{"compound": "SnGe3O4", "system": "sheet", "method": "DFT (PBEsol)", "remark": "doubtful: the cell and its end members may not have kept one structure", "mixing energy relative to isostructural SnO and GeO sheets [meV per atom]": 0.764}